First-principles data

## InGaZnO4 quenched into the amorphous state at 3 K ps⁻¹, metal with a share of the trapped electrons at an O vacancy holding one H (charge -1; with two electrons trapped on metals)
LAK ΔSCF on r²SCAN geometries results
remark: not checked against measurements; a learned potential made the glass; without the cell's charged background, about 0.2 eV higher per unit of positive charge; most sites may ionize in a larger cell; some sites include a lasting rearrangement of the glass; most sites are probably less stable than at charge +1
mean shift in Ga 2p core-electron binding energy (ΔCEBE) across 14 sites where the atom is gallium, measured from that element's average in the defect-free film: -0.64 eV
lowest Ga 2p chemical shift from the mean gallium binding energy in the defect-free film (14 sites where the atom is gallium): -1.01 eV
Ga 2p core-level binding energy shift relative to the Ga average in the defect-free film (maximum over 14 sites where the atom is Ga): -0.37 eV